Calculated properties

HfZrCN (No. 11), (010) facet, 4.9 Å slab; GGA-PBEsol; near-Fermi-level density of states (DOS, window half-width ≈ 0.2 eV) 0.420 states/eV per atom
TaW2 (Fmmm), (001) surface, 6.7 Å film; GGA-PBEsol; near-Fermi-level density of states (DOS, window half-width ≈ 0.2 eV) 0.930 states/eV per atom
TaWMo (No. 42); GGA-PBEsol; near-Fermi-level density of states (DOS, window half-width ≈ 0.2 eV) 0.471 states/eV per atom; mean magnitude of the group velocity on the Fermi surface 7.771 10⁵ m/s
HfZr4N5 (I4/m); GGA-PBEsol; near-Fermi-level density of states (DOS, window half-width ≈ 0.2 eV) 0.317 states/eV per atom
LaRhGe3 (No. 107), (100) facet, 6.7 Å slab; optB88-vdW; near-Fermi-level density of states (DOS, window half-width ≈ 0.2 eV) 0.367 states/eV per atom
Pt3In2 (P63/mmc), (0001) surface, 6.9 Å film; GGA-PBE (remark: doubtful); near-Fermi-level density of states (DOS, window half-width ≈ 0.2 eV) 0.417 states/eV per atom
rock-salt ThN (Fm-3m), (001) surface, 10.2 Å film; r²SCAN; near-Fermi-level density of states (DOS, window half-width ≈ 0.2 eV) 0.408 states/eV per atom
CaCuAlSb2 (No. 156); GGA-PBEsol; near-Fermi-level density of states (DOS, window half-width ≈ 0.2 eV) 0.110 states/eV per atom
NiAs-type SnCu, (10-10) facet, 10.7 Å slab; GGA-PBEsol; near-Fermi-level density of states (DOS, window half-width ≈ 0.2 eV) 0.482 states/eV per atom
NiAl2 (No. 71), (001) facet, 8.0 Å slab; GGA-PBE; near-Fermi-level density of states (DOS, window half-width ≈ 0.2 eV) 0.571 states/eV per atom
wolfram, (110) facet, 6.7 Å slab; PW91; near-Fermi-level density of states (DOS, window half-width ≈ 0.2 eV) 0.892 states/eV per atom
CoNiCu (No. 107), (110) facet, 3.5 Å slab; GGA-PBE; near-Fermi-level density of states (DOS, window half-width ≈ 0.2 eV) 1.050 states/eV per atom; electron spin polarization in an energy window around E_F -63.27 %; maximum local spin moment 1.857 μ_B
TiWSi4 (No. 22), (110) facet, 6.0 Å slab; GGA-PBE; near-Fermi-level density of states (DOS, window half-width ≈ 0.2 eV) 0.603 states/eV per atom
rutile vanadium(IV) oxide, (001) facet, 7.1 Å slab; GGA-PBE; near-Fermi-level density of states (DOS, window half-width ≈ 0.2 eV) 0.453 states/eV per atom; electron spin polarization in an energy window around E_F 95.31 %; maximum local spin moment 0.992 μ_B
IrNiGe2 (No. 31), (100) facet, 3.6 Å slab; GGA-PBE; near-Fermi-level density of states (DOS, window half-width ≈ 0.2 eV) 0.740 states/eV per atom
Au2PbP2 (No. 63), (110) facet, 9.5 Å slab; GGA-PBE; near-Fermi-level density of states (DOS, window half-width ≈ 0.2 eV) 0.343 states/eV per atom